{"formula": "Hf3ZrO8", "sg": "Pm", "xc": "r²SCAN", "hole mass (harmonic mean over directions) [m_e]": 1.115, "highest zone-centre vibration of the computed cell [cm⁻¹]": 702.2, "energy of mixing from HfO2 and ZrO2 in the Pnma structure [meV/atom]": 0.288}
{"formula": "lanthanum yttrium oxide (LaYO4)", "sg": "Cm", "xc": "GGA-PBEsol", "hole mass (harmonic mean over directions) [m_e]": 1.614, "shear modulus (Hill average) [GPa]": 57.46, "Young's modulus (Hill average) [GPa]": 151.9, "Poisson's ratio (Hill average)": 0.322, "longitudinal speed of sound in a polycrystal [km/s]": 6.112}
{"formula": "ScBiSb2Te6", "sg": "R3m", "xc": "rVV10", "hole mass (harmonic mean over directions) [m_e]": 0.195}
{"formula": "LiZnAsO4", "sg": "I-4", "xc": "GGA-PBEsol", "hole mass (harmonic mean over directions) [m_e]": 3.094, "shear modulus (Hill average) [GPa]": 22.05, "Young's modulus (Hill average) [GPa]": 58.64, "elastic constant C11 [GPa]": 75.77, "elastic constant C12 [GPa]": 39.80}